DFT results

Q: What does r²SCAN+rVV10 give for GaSnTe [R-3m]?
A: The shear modulus is 16 GPa and the Young's modulus is 41 GPa.